Calculated properties

shorted metal/ferroelectric/metal capacitor with a tetragonal BaTiO3 (001) film (space group P4mm) between a SrO-ended SrRuO3(001) bottom contact and a Pt(001) top contact, 17 cation planes thick, ending in TiO2, cubic perovskite SrRuO3 and fcc Pt strained to fit the film, abrupt single-domain model, polarized away from the top interface, reached by spontaneous reversal from the opposite polarity, planes counted from the interface that the polarization points away from by r2SCAN+rVV10 (remark: not checked against measurements) -> mean cation Bader charge in cation plane 13 2.29 e, mean cation Bader charge in cation plane 14 1.56 e, mean cation Bader charge in cation plane 15 2.29 e, mean cation Bader charge in cation plane 16 1.56 e, mean cation Bader charge in cation plane 17 2.28 e